When the Si-terminated MoSi<sub>2</sub>(10-11) slab (hexagonal bulk structure) with SiBrCl adsorbed is calculated with rev-vdW-DF2 (remark: some starts fell apart, so it may be short-lived), the shortest bond from adsorbate Si to surface Si is 2.42 Å, the shortest bond from adsorbate Si to surface Mo is 2.50 Å, the Cl-Si bond length within the adsorbate is 2.09 Å and the Si-Br bond length within the adsorbate is 2.28 Å.